Calculated properties

amorphous Al$_{2}$O$_{3}$ with 7.2×10¹⁴ OH/cm², reaction O-H* + MoO2Cl2 → O-MoO2Cl* + HCl at a full inhibitor layer of trimethoxy(phenyl)silane (bound by SiPh(OMe)3 + H* → SiC8H11O2* + CH4O; 1.8 per nm²), 1.11 nm² slab cell, gas phase at 10 Pa
functional: transition-state theory on r²SCAN+rVV10
remark: not checked against measurements; one patch of a glass that a learned potential made; the slab has a lower form; with estimated vibrations
log10 of the net rate per site in s⁻¹ at 250 °C, ignoring competing reactions: -1.9
log10 of the net rate per site in s⁻¹ at 400 °C, ignoring competing reactions: -1.8
log10 of the net rate per site in s⁻¹ at 550 °C, ignoring competing reactions: -1.7